Calculated properties

Compound, Space group, Functional, Volume [Å³/atom]
tetragonal Cs2TlVSe4, "I-42m, No. 121", hybrid DFT (HSE06), 36.7
Ca2MgSe3, P-3m1, DFT (LDA), 23.1